## reaction Ru(C2H5)Cp(CO)2* + O* → Ru(C2H4)Cp(CO)2* + OH* on Ru(10-15)
RPBE//rev-vdW-DF2 results
activation barrier from reactants adsorbed at infinite separation: 2.21 eV

## w-Ga$_{0.75}$Sc$_{0.25}$N:Gd with Gd at 2.08% of cation sites, stress-free, Ga$_{35}$Sc$_{12}$GdN$_{48}$ SQS supercell, one configuration
LDA results
remark: not checked against measurements
longitudinal sound velocity v$_{33}$^D: 7.11 km s⁻¹

## β-Ga$_{2}$O$_{3}$ (010), clean surface, ligand transfer O* + Hacac → O-H* + acac*, which hands acac to a top Ga atom (originally bonded to 3 O), simulation cell with a 1.37 nm² cross-section parallel to the surface
RPBE//r²SCAN+rVV10 results
remark: not checked against measurements; the surface is metastable, as it has a lower form
E$_{ads}$ before reaction (negative = bound): -0.31 eV
energy of reaction, separated reactants to product: -1.70 eV

## W_5 on clean β-Mo$_{2}$N(001), unreacted on the surface
r²SCAN+rVV10 results
remark: this method missed its lab check; rests on an intact structure that is metastable against reacting with the surface; the slab's magnetism may be an artefact
energy of the heaped or upright form less the flat-lying form: -0.19 eV

## HfO$_{2}$ in the polar orthorhombic Pca2_1 phase, ε$_{biax}$ = -3%, (111) film, monodomain, axes: 1 long, 3 along P (P = 0 in fluorite)
LDA results
remark: not checked against measurements
d$_{33}$,eff of a clamped film along the film normal: -2.71 pm/V

## gas-phase dissociative electron attachment e⁻ + Mo(O)MeCl → Mo(O)Me + Cl⁻
PBE0-D3(BJ)//ωB97X-D3(BJ) results
remark: not checked against measurements
thermochemical threshold at 0 K: 1.11 eV

## amorphous oxide with a metal composition of In:Ga:Zn = 1:1:4, O atom (bonded to 4 Zn at 1.94 to 2.08 Å), melt-quench model no. 4, without defects
LAK on r²SCAN geometries results
remark: such values missed their lab check; a learned potential made the glass; the sign means little, as η is near 1
NQCC C_Q for ¹⁷O: 3.21 MHz

## substitutional N on the O site near the amorphous Al$_{2}$O$_{3}$/bixbyite In$_{2}$O$_{3}$(001) interface, 2.5 Å inside the bixbyite In$_{2}$O$_{3}$ layer, measured from interface 1
TASK results
remark: one site in one model; a metastable level in HSE06; the same calculation in HSE06 missed its lab check
+3/+2 transition level above the VBM of bixbyite In$_{2}$O$_{3}$: 1.09 eV
+2/+1 transition level above the VBM of bixbyite In$_{2}$O$_{3}$: 0.92 eV
+1/0 transition level above the VBM of bixbyite In$_{2}$O$_{3}$: 0.25 eV

## rupture of the silicon–silicon bond in a SiH(SiH$_{3}$)$_{2}$-SiH$_{3}$ cluster representing silicon by HO$_{2}$⁻ in aqueous medium without loss of the oxygen–oxygen bond, 3 extra explicit H2O, [etchant] = 1 M, associative pathway
LC-ωPBE-D3(BJ)/SMD//B3LYP-D4 results
remark: this method missed its lab check; the change with temperature is unreliable
log10 of the Eyring rate constant per bond (s⁻¹) at 80 °C and 1 M etchant: -3.6

## step in which adsorbed CH$_{3}$C(O)CHC(CH$_{2}$)O and adsorbed O react to give adsorbed CH$_{2}$C(O)CHC(CH$_{2}$)O and adsorbed OH on Rh(211)
harmonic transition-state theory on r²SCAN+rVV10//rev-vdW-DF2 results
remark: the same calculation in rev-vdW-DF2 missed its lab check on barriers; the barrier may be too low, as DFT didn't follow the whole path; the slab's lower magnetic state isn't used
log₁₀(k$_{1}$/s⁻¹), forward step, per site with θ = 1 for each adsorbed reactant, T = 200 °C: 3.4
log₁₀(k$_{1}$/s⁻¹), forward step, per site with θ = 1 for each adsorbed reactant, T = 300 °C: 5.0
log₁₀(k$_{1}$/s⁻¹), forward step, per site with θ = 1 for each adsorbed reactant, T = 400 °C: 6.1
log10 k$_{b}$ (s⁻¹ per site, unit coverages) at 300 °C: 0.9

## a-HfO$_{2}$/a-In$_{3}$GaZn$_{2}$O$_{8}$ stack, In atom (bonded to 5 O at 2.04 to 2.23 Å; 2.4 Å from the defect's centre; 2.5 Å into the amorphous In3GaZn2O8 from the interface) at an O vacancy (charge +2; 1.6 Å into the amorphous In3GaZn2O8 from the interface) in a stack
PBEsol ΔSCF on HSE06 geometries results
remark: atoms' shifts narrowly missed their lab check; one small model of the interface; includes a wider rearrangement of the stack
ΔE$_{B}$(In 3d) referenced to the average line position inside the a-In$_{3}$GaZn$_{2}$O$_{8}$ layer without the defect: 0.43 eV
In 3d core-level shift in the initial-state approximation, relative to the average for atoms inside the amorphous In$_{3}$GaZn$_{2}$O$_{8}$ in the absence of the defect: 0.46 eV
core-hole relaxation contribution to the In 3d chemical shift vs. the defect-free a-In$_{3}$GaZn$_{2}$O$_{8}$ interior average: -0.03 eV

## breaking of the Si-O bond in a cluster model of SiO$_{2}$, SiF$_{3}$-OSiH$_{3}$, on reaction with HF$_{2}$⁻ in the aqueous phase, 3 additional explicit water molecules, 1 M etchant, associative pathway, not the lowest path found
ωB97M-V/SMD//B3LYP-D4 results
remark: this method missed its lab check; rough, as a constrained structure stands in for a saddle
ΔG‡ at 25 °C (maximum rise in G from the reactants or any prior minimum): 31.0 kJ mol⁻¹